r2SCAN with HSE06 band edges gives Na on Hf's site in NaHf2(AsO4)3 in R-3c (remark: further charges may be stable) an acceptor ionization energy (0/-) of 1.33 eV, an E_CBM - E(0/-) of 4.86 eV, an E(-/2-) - E_VBM of 1.95 eV, an E_CBM - E(-/2-) of 4.25 eV, an E(2-/3-) - E_VBM of 2.22 eV and an E_CBM - E(2-/3-) of 3.98 eV.